Simulation summary

BEEF-vdW run on Ba2SeSI2 (space group C2) finished: enthalpy of mixing ΔH_mix from the C2/m end members BaSI and BaSeI = 9.027 meV/atom